First-principles data

Task: estimate the DFT-r2SCAN result for LiMgMn2Ni4 (P4/mmm).
Answer: theoretical density 6.45 g/cm³, signed distance to the hull of all other phases (positive above) 63 meV per atom, cohesive energy of the solid 3.69 eV atom⁻¹ and N(E_F) 0.27 per eV per atom

Task: estimate the DFT-r2SCAN result for NaScBr4 (C2/c).
Answer: net magnetic moment μ 0.0 μB/atom